DFT results

With r2SCAN, we obtain for gamma-KNO3 (ε_biax = +0.5% in the (10-10) plane) (remark: doubtful) an effective mass of electrons of 2.82 m0. Calculations on CaIn2O4 in Fd-3m with LDA yield an effective mass of electrons of 0.30 m0. Calculations on Li3VSe2Te2 in Cmm2 with PBEsol yield an effective mass of electrons of 1.66 m0. With r2SCAN+D3(BJ), we obtain for SbScSeSTe in Cm an effective mass of electrons of 0.86 m0. With TASK, we obtain for LiTlSSe in I212121 an effective mass of electrons of 0.37 m0. With PBEsol, we obtain for CsLiSnBr6 in P312 an effective mass of electrons of 0.77 m0. With r2SCAN, we obtain for YNbO4 in C2/m an effective mass of electrons of 1.25 m0. Calculations on ordered Rb0.5Na0.5Au2P in I-4 with r2SCAN yield an effective mass of electrons of 0.35 m0. With r2SCAN+D3(BJ), we obtain for ordered BeTe0.5Se0.5 in Cmmm an effective mass of electrons of 0.44 m0. With LDA, we obtain for BaSbAsO6 in P312 an effective mass of electrons of 0.43 m0. Calculations on Sr4H5F3 in P-43m with PBEsol yield an effective mass of electrons of 1.10 m0. Calculations on AgCu2VSe4 in P-42m with mBJ (remark: doubtful) yield an effective mass of electrons of 2.88 m0. With PBEsol, we obtain for Mg3Se2Te in I-4m2 an effective mass of electrons of 0.19 m0. Calculations on ordered InCl0.4Br0.6 in C2/m with PBEsol (remark: doubtful) yield an effective mass of electrons of 0.23 m0. With r2SCAN+D3(BJ), we obtain for Hf3Se2S3Te in P1 (remark: doubtful) an effective mass of electrons of 0.53 m0. With r2SCAN+D3(BJ), we obtain for Hf3S2Se3Te in Cm an effective mass of electrons of 0.91 m0. With LDA, we obtain for CsRbSbF5 in Amm2 an effective mass of electrons of 1.15 m0. Calculations on ordered Si0.5Ge0.5S2 in I4_1/a with LDA yield an effective mass of electrons of 0.35 m0. Calculations on SrZnSbH in P3m1 with PBEsol yield an effective mass of electrons of 0.23 m0. With AK13, we obtain for ZnGaPO in Pca2_1 an effective mass of electrons of 0.24 m0. With PBEsol, we obtain for SrAlGaB2O7 in R3 an effective mass of electrons of 0.56 m0. With PBEsol, we obtain for ordered Ba0.75Sr0.25O2 in Imm2 an effective mass of electrons of 0.98 m0. With PBEsol, we obtain for CsYSTe in R3m an effective mass of electrons of 0.46 m0. Calculations on POCl in P4/nmm with rev-vdW-DF2 yield an effective mass of electrons of 0.26 m0.